Relaxed structures from a DFT study of a neutral In atom on Si's site in clean Si(001)-2×1, with its top layer of As

They can include metastable forms and reference structures, such as a clean host or a free molecule. Learned potentials proposed many of the starting structures, and made any amorphous part.

A slab (As16H32InSi207, net moment 1 μB), relaxed in r2SCAN+rVV10 with the first 64 atoms held:
256
Lattice="15.3748 0 0 0 15.3748 0 0 0 32.5" pbc="T T F"
H 1.133 1.922 6
H 2.711 1.922 6
H 4.977 1.922 6
H 6.554 1.922 6
H 8.82 1.922 6
H 10.398 1.922 6
H 12.664 1.922 6
H 14.242 1.922 6
H 1.133 5.766 6
H 2.711 5.766 6
H 4.977 5.766 6
H 6.554 5.766 6
H 8.82 5.766 6
H 10.398 5.766 6
H 12.664 5.766 6
H 14.242 5.766 6
H 1.133 9.609 6
H 2.711 9.609 6
H 4.977 9.609 6
H 6.554 9.609 6
H 8.82 9.609 6
H 10.398 9.609 6
H 12.664 9.609 6
H 14.242 9.609 6
H 1.133 13.453 6
H 2.711 13.453 6
H 4.977 13.453 6
H 6.554 13.453 6
H 8.82 13.453 6
H 10.398 13.453 6
H 12.664 13.453 6
H 14.242 13.453 6
Si 0 1.922 6.968
Si 3.844 1.922 6.968
Si 7.687 1.922 6.968
Si 11.531 1.922 6.968
Si 0 5.766 6.968
Si 3.844 5.766 6.968
Si 7.687 5.766 6.968
Si 11.531 5.766 6.968
Si 0 9.609 6.968
Si 3.844 9.609 6.968
Si 7.687 9.609 6.968
Si 11.531 9.609 6.968
Si 0 13.453 6.968
Si 3.844 13.453 6.968
Si 7.687 13.453 6.968
Si 11.531 13.453 6.968
Si 0 0 8.327
Si 3.844 0 8.327
Si 7.687 0 8.327
Si 11.531 0 8.327
Si 0 3.844 8.327
Si 3.844 3.844 8.327
Si 7.687 3.844 8.327
Si 11.531 3.844 8.327
Si 0 7.687 8.327
Si 3.844 7.687 8.327
Si 7.687 7.687 8.327
Si 11.531 7.687 8.327
Si 0 11.531 8.327
Si 3.844 11.531 8.327
Si 7.687 11.531 8.327
Si 11.531 11.531 8.327
Si 1.923 0.003 9.682
Si 5.766 0.002 9.691
Si 9.612 -0.001 9.682
Si 13.454 0.002 9.691
Si 1.923 3.846 9.682
Si 5.755 3.83 9.674
Si 9.618 3.832 9.671
Si 13.452 3.847 9.693
Si 1.922 7.69 9.683
Si 5.768 7.688 9.693
Si 9.605 7.685 9.69
Si 13.452 7.689 9.694
Si 1.922 11.535 9.682
Si 9.615 11.539 9.677
Si 13.452 11.531 9.693
Si 5.755 11.55 9.674
Si 1.928 1.925 11.039
Si 9.616 1.918 11.041
Si 5.756 5.739 11.025
Si 9.618 5.743 11.025
Si 1.923 5.768 11.04
Si 1.919 9.614 11.039
Si 5.75 9.637 11.026
Si 9.613 9.62 11.035
Si 1.926 13.457 11.039
Si 9.615 13.455 11.044
Si 5.774 1.921 11.057
Si 13.459 1.924 11.055
Si 13.45 5.768 11.06
Si 13.447 9.61 11.06
Si 5.772 13.458 11.058
Si 13.458 13.455 11.055
Si 7.68 5.635 12.329
Si 7.668 9.755 12.336
Si 0.017 1.926 12.408
Si 3.842 1.925 12.407
Si 7.706 1.897 12.413
Si 11.53 1.924 12.409
Si 0.011 5.77 12.409
Si 3.84 5.763 12.403
Si 11.517 5.771 12.418
Si 0.008 9.614 12.41
Si 3.834 9.623 12.403
Si 11.517 9.609 12.421
Si 0.016 13.458 12.408
Si 3.84 13.461 12.407
Si 7.704 13.483 12.414
Si 11.53 13.456 12.41
Si 0.025 0.005 13.77
Si 3.84 0.006 13.771
Si 7.715 0.003 13.779
Si 11.529 0.004 13.771
Si 0.025 3.847 13.77
Si 3.84 3.847 13.768
Si 7.72 3.804 13.76
Si 11.531 3.846 13.771
Si 0.025 7.692 13.769
Si 3.803 7.694 13.757
In 7.763 7.683 13.777
Si 11.557 7.689 13.791
Si 0.023 11.536 13.77
Si 3.837 11.54 13.769
Si 11.529 11.536 13.773
Si 7.715 11.578 13.77
Si 5.777 0.009 15.103
Si 13.466 0.006 15.102
Si 5.781 3.847 15.091
Si 13.467 3.849 15.103
Si 13.485 7.693 15.108
Si 5.774 11.549 15.098
Si 13.465 11.538 15.104
Si 1.934 0.007 15.161
Si 9.626 0.006 15.166
Si 1.935 3.847 15.159
Si 9.626 3.855 15.162
Si 1.913 7.695 15.163
Si 5.611 7.709 15.204
Si 1.932 11.541 15.161
Si 9.625 11.533 15.166
Si 9.759 7.696 15.296
Si 1.938 1.928 16.535
Si 5.782 1.932 16.451
Si 9.632 1.932 16.535
Si 13.471 1.927 16.451
Si 1.947 5.769 16.532
Si 5.789 5.757 16.461
Si 13.478 5.768 16.455
Si 1.944 9.62 16.534
Si 5.777 9.644 16.474
Si 13.475 9.618 16.455
Si 1.937 13.461 16.536
Si 5.78 13.464 16.454
Si 9.63 13.457 16.537
Si 13.47 13.46 16.452
Si 9.676 5.75 16.579
Si 9.674 9.638 16.582
Si 7.663 1.932 17.85
Si 3.905 1.93 17.854
Si 11.598 1.929 17.858
Si 15.348 1.928 17.854
Si 11.626 5.747 17.893
Si 3.903 5.763 17.868
Si 7.677 5.776 17.853
Si 15.355 5.77 17.856
Si 3.895 9.637 17.877
Si 7.674 9.617 17.856
Si 11.624 9.644 17.894
Si 15.352 9.621 17.856
Si 3.903 13.465 17.856
Si 7.662 13.461 17.851
Si 11.597 13.461 17.859
Si 15.346 13.462 17.855
Si 3.928 0.01 19.216
Si 7.646 0.009 19.211
Si 11.619 0.008 19.217
Si 15.331 0.008 19.217
Si 3.929 3.842 19.225
Si 11.64 3.833 19.243
Si 15.335 3.848 19.218
Si 7.65 3.852 19.212
Si 3.939 7.697 19.213
Si 7.651 7.696 19.215
Si 11.629 7.695 19.22
Si 15.337 7.695 19.212
Si 7.648 11.54 19.214
Si 15.333 11.543 19.219
Si 3.924 11.555 19.232
Si 11.639 11.557 19.244
Si 1.942 0.01 20.444
Si 9.631 0.009 20.441
Si 9.637 3.85 20.443
Si 1.948 7.696 20.442
Si 9.639 7.696 20.441
Si 9.636 11.543 20.444
Si 1.942 3.849 20.451
Si 1.938 11.547 20.455
Si 5.79 0.009 20.7
Si 13.477 0.009 20.709
Si 13.491 3.841 20.724
Si 5.794 3.851 20.702
Si 5.795 7.696 20.702
Si 13.483 7.696 20.709
Si 5.793 11.543 20.704
Si 13.49 11.552 20.725
Si 9.634 1.929 21.748
Si 1.949 5.775 21.747
Si 9.637 5.773 21.744
Si 1.949 9.618 21.747
Si 9.637 9.619 21.744
Si 9.634 13.464 21.748
Si 1.946 1.927 21.754
Si 1.944 13.469 21.757
Si 5.794 1.929 22.112
Si 13.486 1.922 22.131
Si 5.794 5.774 22.111
Si 13.484 5.773 22.12
Si 5.794 9.619 22.112
Si 13.484 9.618 22.12
Si 5.794 13.464 22.114
Si 13.486 13.47 22.131
Si 0.208 1.925 23.29
Si 3.698 1.93 23.273
Si 7.89 1.929 23.275
Si 11.38 1.929 23.276
Si 0.207 5.776 23.279
Si 3.697 5.774 23.271
Si 7.892 5.774 23.271
Si 11.382 5.774 23.273
Si 0.207 9.617 23.279
Si 3.697 9.619 23.271
Si 7.892 9.618 23.271
Si 11.381 9.618 23.273
Si 0.206 13.471 23.292
Si 3.697 13.464 23.274
Si 7.89 13.464 23.276
Si 11.379 13.464 23.276
As 0.687 0.011 24.721
As 3.24 0.01 24.706
As 8.356 0.009 24.705
As 10.909 0.009 24.705
As 0.679 3.855 24.706
As 3.232 3.853 24.7
As 8.358 3.853 24.7
As 10.911 3.853 24.701
As 0.68 7.696 24.705
As 3.232 7.696 24.699
As 8.359 7.696 24.698
As 10.912 7.696 24.699
As 0.679 11.539 24.706
As 3.232 11.541 24.7
As 8.358 11.54 24.7
As 10.911 11.54 24.7
